monoclinic Sc4SnTe4 (#12) | r2SCAN | shear modulus G 30 GPa | elastic modulus (E) 74 GPa
orthorhombic HfRh6Al5 (#65) | r2SCAN | shear modulus G 78 GPa | elastic modulus (E) 209 GPa
monoclinic NaGaP (#12) | r²SCAN+rVV10 | shear modulus G 23 GPa | elastic modulus (E) 57 GPa
rhombohedral aluminum carbide (#166) | r²SCAN+rVV10 | shear modulus G 124 GPa | elastic modulus (E) 301 GPa